First-principles data

Within r²SCAN, Y6Co2Ru [Immm, no. 71] is found to have a μ0M of 0.031 T and a degree of spin polarisation at the Fermi energy of -4 %.